Calculated properties

[HSE06 (partly with r²SCAN force constants) + T-matrix and Boltzmann transport] 4H-SiC, Mn on C's site, 4H polytype, quasi-cubic (k) C site, charge +2, 3 unpaired electrons, Mn relaxed off the site, like an interstitial beside a vacancy, no free-carrier scattering, 1e20 defects/cm³, averaged over directions (remark: the same calculation in r2SCAN missed its lab check on dopants that give free carriers; leaves out scattering by the defect's spin or reorientation; from a small supercell, whose images affect the defect strongly): lattice thermal conductivity at 300 K with defect scattering from the mass difference only = 255 W/(m K)
[HSE06 (partly with r²SCAN force constants) + T-matrix and Boltzmann transport] wurtzite AlN (P63mc), Ta on Al's site, charge +2, no free-carrier scattering, 1e20 defects/cm³ (remark: the same calculation in r2SCAN missed its lab check on dopants that give free carriers; the defect's scattering is probably a little low): phonon thermal conductivity normal to the c-axis at 300 K = 101 W/(m K), c-axis lattice thermal conductivity κL at 300 K = 105 W/(m K)